Computed values

When (0001) cleavage with Cr replacing Ru atoms at the fracture plane in hexagonal Ru (P63/mmc, no. 194) (3.95 Cr atoms/nm² (1 per 4 primitive surface cells), charge-neutral supercell, cleaved between atomic layers 2.13 Å apart) is calculated with r²SCAN+rVV10 on r²SCAN geometries (remark: the same calculation in r2SCAN missed its lab check; r2SCAN probably overstates the clean faces' magnetism), the change in the relaxed work of separation per Cr atom (its segregation energy from the crystal to the new surface, negative if it embrittles) is -0.24 eV and the relative change in the relaxed work of separation (from the pure crystal's) is -2.3 %.